We ran r²SCAN+D3(BJ) on tetragonal Sr$_{4}$Cl$_{3}$FAt$_{4}$ [I-42m] and found that its heat of formation is -2.60 eV/atom.
We ran DFT (PBEsol) on LaPdCo4 [Cmmm] and found that its heat of formation is -0.14 eV/atom.
When ZnYAl4 [Immm] is calculated with SevenNet-l3i5 (machine-learned potential), the heat of formation is -0.25 eV/atom.
When orthorhombic Ba-Au-Sn compound Ba$_{2}$Au$_{2}$Sn [Immm] is calculated with MACE-MPA-0 (machine-learned potential), the heat of formation is -0.71 eV/atom.
We ran DFT (PBEsol) on Ti4ZnInN2 [P-6m2] and found that its heat of formation is -1.18 eV/atom.
We ran MACE-MPA-0 (machine-learned potential) on GaAl3AsBi3 [P3m1] and found that its heat of formation is 0.00 eV/atom.
When cubic MgPtAs (magnesium platinum arsenide) [F-43m] is calculated with hybrid DFT (HSE06), the heat of formation is -0.72 eV/atom.
When cubic Mo-Fe-Co-Pb compound MoFeCoPb [F-43m] is calculated with DFT (r2SCAN), the heat of formation is 0.57 eV/atom.